{"formula": "TaAl2W3", "sg": "P4/mmm", "xc": "HSE", "calculated band gap [eV]": 0.0}